First-principles data

## CsKSe [R-3m, No. 166]
rMS-RPBEl results
mean electron mass: 0.37 m_e

## Sc₂In₂YN₅ [R3m, No. 160]
mBJ results
mean electron mass: 0.69 m_e

## Li₂ScGaSe₄ [I-4, No. 82]
PBEsol results
mean electron mass: 0.71 m_e

## MgSc2GeO6 [R3]
vdW-DF-C09 results
mean electron mass: 0.80 m_e